Computed values

1. orthorhombic RuTe₂: DFT (r2SCAN) electronic permittivity 17.71, lowest optical vibration at Γ 106 cm⁻¹, highest vibration at Γ, with the longitudinal shift 267 cm⁻¹, mean frequency of the polar vibrations 189 cm⁻¹
2. CuTaCl₆ (R3̄): DFT (r2SCAN) electronic permittivity 6.41, lowest optical vibration 26 cm⁻¹, highest vibration at Γ, with the longitudinal shift 375 cm⁻¹, frequency of Cu in step with its own copies 69 cm⁻¹
3. Y2PtSe2 (R-3m): DFT (r2SCAN) electronic permittivity 9.74
4. BaHI (P4/nmm): DFT (r2SCAN) electronic permittivity 4.15, lowest optical vibration at Γ 63 cm⁻¹, highest vibration at Γ, with the longitudinal shift 901 cm⁻¹